Calculated properties

transition-state theory on rev-vdW-DF2//r²SCAN+rVV10 run on clean Ru(0001) surface, reaction Ru(tmm)(CO)3 → Ru(tmm)(CO)2* + CO* (Ru(tmm)(CO)3 = tricarbonyl(trimethylenemethane)ruthenium) at a full inhibitor layer of 1,2-ethanedithiol (bound by ethanedithiol → C2H5S2* + ½ H2; 3.2 per nm²), less one molecule per cell,, 1.57 nm² cell, gas at 10 Pa (remark: not checked against measurements; an unconfirmed saddle; other bonds change too; with estimated vibrations) finished: Arrhenius activation energy of the reaction from the adsorbed state at 250 °C = 1.33 eV, log k (base 10, k in s⁻¹) for the surface reaction from the adsorbed state at 250 °C = 0.3, log10(k_−1/s⁻¹) for the reverse step at 250 °C = 4.9, log10(r_fwd / s⁻¹) per site at 250 °C, reverse reaction neglected = 0.3
transition-state theory on rev-vdW-DF2//r²SCAN+rVV10 run on bare TiN(100), reaction Ru(tmm)(CO)3 → Ru(tmm)(CO)2* + CO* (Ru(tmm)(CO)3 = tricarbonyl(trimethylenemethane)ruthenium) at a full inhibitor layer of acetone (bound by acetone → C3H5O* + ½ H2; 3.4 per nm²), 1.78 nm² cell, gas at 10 Pa (remark: not checked against measurements; from a constrained structure, not a true saddle; its electronic state is in doubt; with estimated vibrations) finished: Arrhenius activation energy of the reaction from the adsorbed state at 250 °C = 1.54 eV, log k (base 10, k in s⁻¹) for the surface reaction from the adsorbed state at 250 °C = -1.8, log10(r_fwd / s⁻¹) per site at 250 °C, reverse reaction neglected = -12.9
transition-state theory on r²SCAN+rVV10 run on clean Cu(111) surface, reaction [C7H5O2]* + HfCl4 → Cl* + [C7H5O2]HfCl3* at a full inhibitor layer of benzoic acid (bound by PhCOOH → C7H5O2* + ½ H2; 5.4 per nm²), less one molecule per cell,, 1.48 nm² cell, gas at 10 Pa (remark: not checked against measurements; from a constrained structure, not a true saddle; the top may be a constrained point on the way into the layer; with estimated vibrations) finished: Arrhenius activation energy of the reaction from the adsorbed state at 250 °C = 1.01 eV, log10 of the forward prefactor in s⁻¹ at 250 °C, with the adsorbed state as the initial state = 13.1, log k (base 10, k in s⁻¹) for the surface reaction from the adsorbed state at 250 °C = 3.4, log10(k_−1/s⁻¹) for the reverse step at 250 °C = -6.6, log10 of the reaction probability per surface collision at 250 °C = -10.6
transition-state theory on rev-vdW-DF2//r²SCAN+rVV10 run on hydroxylated monoclinic HfO2(-111) surface with 2.3 terminal and 2.3 bridging OH groups per nm², reaction O-H* + RuO4 → O-RuO3(OH)*, 1.31 nm² cell, gas at 10 Pa (remark: this method missed its lab check on sticking probabilities; a lower path may exist; the adsorbed and transition states count from slightly different forms of the surface; the reference surface relaxed to a lower form; the surface rearranged as it relaxed) finished: Arrhenius activation energy of the reaction from the adsorbed state at 250 °C = 1.01 eV, log k (base 10, k in s⁻¹) for the surface reaction from the adsorbed state at 250 °C = 3.4, log10(r_fwd / s⁻¹) per site at 250 °C, reverse reaction neglected = -0.8
transition-state theory on optB88-vdW//r²SCAN+rVV10 run on a-SiO2 (4.1 OH/nm²), reaction O-H* + Y(MeCp)3 → O-Y(MeCp)2* + MeCpH (Y(MeCp)3 = tris(methylcyclopentadienyl)yttrium), 1.45 nm² cell, gas at 10 Pa (remark: r2SCAN+rVV10 missed its lab check on sticking probabilities; one patch of a glass that a learned potential made; the slab has a lower form) finished: Arrhenius activation energy of the reaction from the adsorbed state at 250 °C = 0.48 eV, log k (base 10, k in s⁻¹) for the surface reaction from the adsorbed state at 250 °C = 8.2, log10(k_−1/s⁻¹) for the reverse step at 250 °C = 4.4, log10 of the reaction probability per surface collision at 250 °C = 0.0
transition-state theory on optB88-vdW//r²SCAN+rVV10 run on hydroxylated monoclinic ZrO2(-111), with 4.5 bridging OH per nm², carrying the product of O-H* + MoO2(acac)2 → O-MoO2(acac)* + Hacac, reaction MoO2(acac)* + H2 → MoHO2* + Hacac, 1.33 nm² cell, gas at 10 Pa (remark: not checked against measurements) finished: Arrhenius activation energy of the reaction from the adsorbed state at 250 °C = 1.47 eV, log k (base 10, k in s⁻¹) for the surface reaction from the adsorbed state at 250 °C = -2.6, log10(k_−1/s⁻¹) for the reverse step at 250 °C = 8.3, E_A (Arrhenius) for volatile product desorption at 250 °C = 0.72 eV, base-10 logarithm of the product desorption rate constant in s⁻¹ at 250 °C = 10.8, log10 of the reaction probability per surface collision at 250 °C = -15.7
transition-state theory on optB88-vdW//r²SCAN+rVV10 run on distorted bare cubic TaN(100) surface, reaction [C2H3O2]* + HfCl4 → Cl* + [C2H3O2]HfCl3* at a full inhibitor layer of acetic acid (bound by AcOH → C2H3O2* + ½ H2; 5.2 per nm²), 1.54 nm² cell, gas at 10 Pa (remark: not checked against measurements; its electronic state is in doubt; the ideal slab's distortion is peculiar to this cell; with estimated vibrations) finished: Arrhenius activation energy of the reaction from the adsorbed state at 250 °C = 0.92 eV, log k (base 10, k in s⁻¹) for the surface reaction from the adsorbed state at 250 °C = 2.8, log10(r_fwd / s⁻¹) per site at 250 °C, reverse reaction neglected = -6.4
transition-state theory on rev-vdW-DF2//r²SCAN+rVV10 run on H/Si(100)-(2×1) at one H per dimer atom, reaction Si-H* + Mo(NtBu)2(NMe2)2 → Si-Mo(NtBu)2(NMe2)* + HNMe2 (Mo(NtBu)2(NMe2)2 = bis(tert-butylimido)bis(dimethylamido)molybdenum), 2.36 nm² cell, gas at 10 Pa (remark: this method missed its lab check on sticking probabilities; a higher saddle may lie on the way) finished: Arrhenius activation energy of the reaction from the adsorbed state at 250 °C = 0.50 eV, log k (base 10, k in s⁻¹) for the surface reaction from the adsorbed state at 250 °C = 8.5, log10 of the reaction probability per surface collision at 250 °C = -5.9
transition-state theory on rev-vdW-DF2//r²SCAN+rVV10 run on native oxide of Co metal (wurtzite CoO(0001) model, 5.7 bridging OH groups per nm²), reaction O-H* + RuCpEt(CO)2 → O-RuEt(CO)2* + CpH (RuCpEt(CO)2 = dicarbonyl(cyclopentadienyl)(ethyl)ruthenium), 1.40 nm² cell, gas at 10 Pa (remark: this method missed its lab check on sticking probabilities; this method nearly closes the oxide's gap) finished: Arrhenius activation energy of the reaction from the adsorbed state at 250 °C = 0.98 eV, log k (base 10, k in s⁻¹) for the surface reaction from the adsorbed state at 250 °C = 2.5, log10(k_−1/s⁻¹) for the reverse step at 250 °C = 7.0, log10 of the reaction probability per surface collision at 250 °C = -11.1
transition-state theory on r²SCAN+rVV10 run on bare W(110), reaction MoO2(acac)2 → MoO(acac)2* + O* (MoO2(acac)2 = bis(acetylacetonato)dioxomolybdenum) at a full inhibitor layer of (dimethylamino)trimethylsilane (bound by SiMe3(NMe2) → SiC5H14N* + ½ H2; 2.0 per nm²), 1.48 nm² cell, gas at 10 Pa (remark: not checked against measurements; the inhibitors move aside, over an unknown barrier; with estimated vibrations) finished: Arrhenius activation energy of the reaction from the adsorbed state at 250 °C = 0.72 eV, log10 of the forward prefactor in s⁻¹ at 250 °C, with the adsorbed state as the initial state = 13.4, log k (base 10, k in s⁻¹) for the surface reaction from the adsorbed state at 250 °C = 6.5, log10(k_−1/s⁻¹) for the reverse step at 250 °C = 1.0, log10 of the reaction probability per surface collision at 250 °C = 0.0
transition-state theory on rev-vdW-DF2//r²SCAN+rVV10 run on clean Mo(110) surface, reaction MoO2Cl2 → MoO2Cl* + Cl* at a full inhibitor layer of phenylphosphonic acid (bound by PhPO3H2 → PC6H6O3* + ½ H2; 2.0 per nm²), 1.54 nm² cell, gas at 10 Pa (remark: not checked against measurements; an unconfirmed saddle; other bonds change too; with estimated vibrations) finished: Arrhenius activation energy of the reaction from the adsorbed state at 400 °C = 0.89 eV, log k (base 10, k in s⁻¹) for the surface reaction from the adsorbed state at 400 °C = 6.5, log10(k_−1/s⁻¹) for the reverse step at 400 °C = 10.1, log10(r_fwd / s⁻¹) per site at 400 °C, reverse reaction neglected = 4.2
transition-state theory on HSE06-D3(BJ)//r²SCAN+rVV10 run on amorphous Si3N4 with 4.3 NH2 and 4.3 NH per nm², carrying the product of CoCp(CO)2 → Co(C5H5)(CO)* + CO, reaction Co(C5H5)(CO)* + H2 → Co(C5H5)(CO)(H2) (which leaves the surface, with the co-reactant's H-H bond parted), 1.16 nm² cell, gas at 10 Pa (remark: not checked against measurements; a lower path may exist; a spin crossing wasn't calculated; a structure isn't fully relaxed; its edge-sharing tetrahedra may be unusually reactive; its electronic state is in doubt; one patch of a glass that a learned potential made; the precursor's own reaction is doubtful; the slab has a lower form) finished: Arrhenius activation energy of the reaction from the adsorbed state at 250 °C = 0.76 eV, log k (base 10, k in s⁻¹) for the surface reaction from the adsorbed state at 250 °C = 5.5, log10(k_−1/s⁻¹) for the reverse step at 250 °C = 7.0, log10 of the reaction probability per surface collision at 250 °C = -7.7
transition-state theory on optB88-vdW//r²SCAN+rVV10 run on clean (010) surface of orthorhombic NiSi (Pnma, b < a and b < c), reaction Ru(EtCp)2 → C14H17Ru* + H* (by C-H scission; Ru(EtCp)2 = bis(ethylcyclopentadienyl)ruthenium) at a full inhibitor layer of aniline (bound by aniline → C6H6N* + H*; 2.7 per nm²), 1.13 nm² cell, gas at 10 Pa (remark: not checked against measurements; from a constrained structure, not a true saddle; the slab has a lower form; the top may be a constrained point on the way into the layer; with estimated vibrations) finished: Arrhenius activation energy of the reaction from the adsorbed state at 250 °C = 1.74 eV, log k (base 10, k in s⁻¹) for the surface reaction from the adsorbed state at 250 °C = -3.8, log10(k_−1/s⁻¹) for the reverse step at 250 °C = -1.3, log10 of the reaction probability per surface collision at 250 °C = -11.2
transition-state theory on optB88-vdW//r²SCAN+rVV10 run on Si0.5Ge0.5(100) whose mixed Si-Ge dimers bear OH on Si and H on Ge, on alternating sides of the row, reaction O-H* + MoO2Cl2 → O-MoO2Cl* + HCl at a full inhibitor layer of (dimethylamino)trimethylsilane (bound by SiMe3(NMe2) + H* → SiC3H9* + C2H7N; 3.3 per nm²), less one molecule per cell,, 1.22 nm² cell, gas at 10 Pa (remark: not checked against measurements; one random arrangement of the alloy; with estimated vibrations) finished: Arrhenius activation energy of the reaction from the adsorbed state at 400 °C = 0.66 eV, log k (base 10, k in s⁻¹) for the surface reaction from the adsorbed state at 400 °C = 8.3, log10(k_−1/s⁻¹) for the reverse step at 400 °C = 10.7, log10 of the reaction probability per surface collision at 400 °C = -3.1
transition-state theory on HSE06-D3(BJ)//r²SCAN+rVV10 run on a-Al2O3 (7.2 OH/nm²), reaction O-H* + ZnEt2 → O-ZnEt* + C2H6 (ZnEt2 = diethylzinc) at a full inhibitor layer of (dimethylamino)trimethylsilane (bound by SiMe3(NMe2) + H* → SiC3H9* + C2H7N; 2.7 per nm²), less one molecule per cell,, 1.11 nm² cell, gas at 10 Pa (remark: not checked against measurements; one patch of a glass that a learned potential made; the slab has a lower form; with estimated vibrations) finished: Arrhenius activation energy of the reaction from the adsorbed state at 250 °C = 0.48 eV, log k (base 10, k in s⁻¹) for the surface reaction from the adsorbed state at 250 °C = 8.5, log10(k_−1/s⁻¹) for the reverse step at 250 °C = -5.4, E_A (Arrhenius) for volatile product desorption at 250 °C = 0.34 eV, base-10 logarithm of the product desorption rate constant in s⁻¹ at 250 °C = 11.7, log10 of the reaction probability per surface collision at 250 °C = 0.0
transition-state theory on r²SCAN+rVV10 run on clean Rh(111) surface, reaction MoCl5 → MoCl4* + Cl* at a full inhibitor layer of (dimethylamino)trimethylsilane (bound by SiMe3(NMe2) → SiC5H14N* + ½ H2; 2.0 per nm²), less one molecule per cell,, 0.99 nm² cell, gas at 10 Pa (remark: not checked against measurements; r2SCAN+rVV10's magnetism here may be an artefact; with estimated vibrations) finished: Arrhenius activation energy of the reaction from the adsorbed state at 400 °C = 0.07 eV, log10 of the forward prefactor in s⁻¹ at 400 °C, with the adsorbed state as the initial state = 13.2, log k (base 10, k in s⁻¹) for the surface reaction from the adsorbed state at 400 °C = 12.6, log10(k_−1/s⁻¹) for the reverse step at 400 °C = 6.7, log10 of the reaction probability per surface collision at 400 °C = 0.0
transition-state theory on r²SCAN+rVV10 run on bare Co(0001), reaction Ru(EtCp)2 → C14H17Ru* + H* (by C-H scission; Ru(EtCp)2 = bis(ethylcyclopentadienyl)ruthenium) at a full inhibitor layer of bis(dimethylamino)dimethylsilane (bound by SiMe2(NMe2)2 → SiC6H17N2* + ½ H2; 0.7 per nm²), 1.47 nm² cell, gas at 10 Pa (remark: not checked against measurements; the inhibitors move aside, over an unknown barrier; with estimated vibrations) finished: Arrhenius activation energy of the reaction from the adsorbed state at 250 °C = 0.19 eV, log10 of the forward prefactor in s⁻¹ at 250 °C, with the adsorbed state as the initial state = 13.1, log k (base 10, k in s⁻¹) for the surface reaction from the adsorbed state at 250 °C = 11.3
transition-state theory on optB88-vdW//r²SCAN+rVV10 run on native-oxide model for ruthenium consisting of a disordered RuO2 layer on Ru(0001) with 3.8 OH per square nanometre, reaction Ru(EtCp)2 → C14H17Ru* + H* (by C-H scission; Ru(EtCp)2 = bis(ethylcyclopentadienyl)ruthenium) at a full inhibitor layer of butanethiol (bound by BuSH + OH* → C4H9S* + H2O; 3.8 per nm²), less one molecule per cell,, 1.57 nm² cell, gas at 10 Pa (remark: not checked against measurements; an unconfirmed saddle; its electronic state is in doubt; one patch of a glass that a learned potential made; the reference layer relaxed to a lower form; with estimated vibrations) finished: Arrhenius activation energy of the reaction from the adsorbed state at 250 °C = 2.07 eV, log k (base 10, k in s⁻¹) for the surface reaction from the adsorbed state at 250 °C = -6.4, log10(r_fwd / s⁻¹) per site at 250 °C, reverse reaction neglected = -11.0
transition-state theory on optB88-vdW//r²SCAN+rVV10 run on a-InGaZnO4 (6.9 OH/nm²), reaction Ru(dmbd)(CO)3 → Ru(dmbd)(CO)2* + CO (Ru(dmbd)(CO)3 = tricarbonyl(2,3-dimethylbutadiene)ruthenium), 1.16 nm² cell, gas at 10 Pa (remark: r2SCAN+rVV10 missed its lab check on sticking probabilities; one patch of a glass that a learned potential made; the slab has a lower form) finished: Arrhenius activation energy of the reaction from the adsorbed state at 250 °C = 1.40 eV, log k (base 10, k in s⁻¹) for the surface reaction from the adsorbed state at 250 °C = -0.8, log10(k_−1/s⁻¹) for the reverse step at 250 °C = 7.9, log10 of the reaction probability per surface collision at 250 °C = -10.1
transition-state theory on optB88-vdW//r²SCAN+rVV10 run on amorphous MoO3 with 4.1 OH per nm² (a model of molybdenum's native oxide), carrying the product of O-H* + Ru(EtCp)(dmpd) → O-Ru(EtCp)* + Hdmpd, reaction Ru(EtCp)* + H2 → RuH(EtCp)* + H* (with that H on an atom that held the fragment), 1.46 nm² cell, gas at 10 Pa (remark: not checked against measurements; from a constrained structure, not a true saddle; one patch of a glass that a learned potential made; the precursor's own reaction is doubtful; with estimated vibrations) finished: Arrhenius activation energy of the reaction from the adsorbed state at 250 °C = 0.77 eV, log k (base 10, k in s⁻¹) for the surface reaction from the adsorbed state at 250 °C = 3.4, log10(k_−1/s⁻¹) for the reverse step at 250 °C = 6.9, log10(r_fwd / s⁻¹) per site at 250 °C, reverse reaction neglected = -3.4
transition-state theory on r²SCAN+rVV10 run on amorphous WO3 with 4.1 OH per nm² (a model of tungsten's native oxide), carrying the product of Mo(PhEt)2 → Mo(PhEt)* + PhEt, reaction Mo(PhEt)* + H2 → Mo(H2)* + PhEt, 1.46 nm² cell, gas at 10 Pa (remark: not checked against measurements; a lower path may exist; from a constrained structure, not a true saddle; one patch of a glass that a learned potential made; the precursor's own reaction is doubtful; with estimated vibrations) finished: Arrhenius activation energy of the reaction from the adsorbed state at 250 °C = 1.20 eV, log10 of the forward prefactor in s⁻¹ at 250 °C, with the adsorbed state as the initial state = 12.1, log k (base 10, k in s⁻¹) for the surface reaction from the adsorbed state at 250 °C = 0.6, log10 of the reaction probability per surface collision at 250 °C = -12.4
transition-state theory on r²SCAN+rVV10 run on AlN(0001), with NH2 on three in four of the top Al atoms and NH3 on the rest, carrying the product of N-H* + Ru(dmpd)2 → N-Ru(dmpd)* + Hdmpd, reaction Ru(dmpd)* + H2 → RuH* + Hdmpd, 1.00 nm² cell, gas at 10 Pa (remark: not checked against measurements; the polar slab has an unscreened field; the precursor's own reaction is doubtful; the reference surface relaxed to a lower form; the saddle may be that of another motion) finished: Arrhenius activation energy of the reaction from the adsorbed state at 250 °C = 1.41 eV, log10 of the forward prefactor in s⁻¹ at 250 °C, with the adsorbed state as the initial state = 12.5, log k (base 10, k in s⁻¹) for the surface reaction from the adsorbed state at 250 °C = -1.0, log10(k_−1/s⁻¹) for the reverse step at 250 °C = 7.0, log10(r_fwd / s⁻¹) per site at 250 °C, reverse reaction neglected = -7.8